{"formula": "Sn on In's site with added H near the interface of amorphous HfO2 on amorphous In2O3", "case": "3.0 Å into the amorphous In2O3 from interface 1", "xc": "hybrid DFT (HSE06)", "remark": "one site in one model; one charge is only metastable; the glass itself may hold the carrier; includes a wider rearrangement of the stack; this method missed its lab check", "thermodynamic charge-state transition energy (+4/+3) measured from the valence band top of amorphous In2O3 [eV]": 2.07}